DFT results

* clean cobalt (0001) surface, MoF6 adsorbed, A = 0.84 nm² per cell: r²SCAN+rVV10 nearest-neighbor distance from the molecule's F to surface Co 2.01 Å, relative lengthening of the molecule's most elongated Mo-F bond upon adsorption 9 %, net Bader charge of the adsorbed molecule -1.01 e
* amorphous Al2O3 on amorphous InGaZnO4, Al atom (bonded to 6 O at 1.85 to 2.04 Å; 2.5 Å into the amorphous Al2O3 from the interface) in a stack: r²SCAN ΔSCF on HSE06 geometries (remark: atoms' shifts narrowly missed their lab check; one small model of the interface; the frozen core made Al's shifts 12% off in test molecules) ΔBE(Al 2p) vs. the amorphous Al2O3 interior mean -0.14 eV